Simulation summary

r2SCAN+U gives NaUF6 (Fm-3m) an energy of formation of -3.62 eV/atom.
r2SCAN+rVV10 gives tetragonal Cs1 Mg1 Sb1 (P4/nmm) a hole mass (in the ab plane) of 0.44 m_e and a hole mass (along c) of 3.2 m_e.
r2SCAN+rVV10 gives C7H24NNaO5S2 (P-1) a mean Bader charge (Na) of 0.89 e, a mean Bader charge (C) of 0.11 e, a mean Bader charge (O) of -1.25 e, a mean Bader charge (N) of -1.21 e, a mean Bader charge (H) of 0.26 e and a mean Bader charge (S) of -0.29 e.
r2SCAN+rVV10 gives K3TlBr4 (I4/mmm) a shear modulus of 8.5 GPa, a Young's modulus of 22.1 GPa, a Poisson ratio of 0.30, a density of 3.78 g/cm³, a hydrostatic bulk modulus of 18.8 GPa and a universal anisotropy index of 3.9.